Computed values

r2SCAN predicts that Ag3F7Ti (space group R3m) has a bulk modulus of 70 GPa.

r2SCAN predicts that Ir5Ti6V (space group Cmmm) has a unscreened plasma energy of free electrons of 4.08 eV, a least unscreened plasma energy over polarisations of 2.94 eV, a lowest plasmon of 13.24 eV, a plasmonic quality −ε1/ε2 at 633 nm of 0.08, a sunlight absorbed by an opaque piece of 40 % and a daylight through a 10 nm film of 18 %.

r2SCAN predicts that GeNi6Sn (space group P4/mmm) has a states at Fermi level with spin-orbit coupling of 0.51 per eV per atom.

r2SCAN predicts that Y2Ni2Zn (space group C2/c) has an energy of formation of -0.42 eV/atom.

r2SCAN+rVV10 predicts that BrS2Ta (space group Cmcm) has a nearest neighbours (Ta–S) of 2.50 Å and a nearest neighbours (Ta–Br) of 2.69 Å.

r2SCAN predicts that AgAlMg (space group Amm2) has a volume of 18.2 Å³/atom.

r2SCAN+rVV10 predicts that Ag4Se4Zr (space group I-42m) has an electron mass (in the ab plane) of 0.33 m_e and an electron mass (along c) of 0.42 m_e.

r2SCAN+rVV10 predicts that K2Cr2TiSe6 (space group C2/m) has an energy of formation of -1.19 eV/atom.

r2SCAN predicts that AsPd5Zn2 (space group Pbam) has a permittivity at 633 nm (ε1) of -5.9 and a permittivity at 633 nm (ε2) of 21.

r2SCAN+rVV10 gives MnNiTe2 (space group P2_1/c) a net moment of 0.78 μB/atom.

r2SCAN gives Ta2V4Si3C3 (space group C2/c) a unscreened plasma energy of free electrons of 3.25 eV, a least unscreened plasma energy over polarisations of 2.45 eV, a lowest plasmon of 22.16 eV, a sunlight absorbed by an opaque piece of 44 %, a daylight through a 10 nm film of 29 % and a width of hyperbolic range of 0.00 eV.

r2SCAN gives BaIn4La (space group F-43m) an electrons per atom (filled shells, In 5s) of 1.2, a band centre from the Fermi level (filled shells, In 5s) of -5.38 eV, an electrons per atom (filled shells, In 5p) of 2.2 and a band centre from the Fermi level (filled shells, In 5p) of -2.63 eV.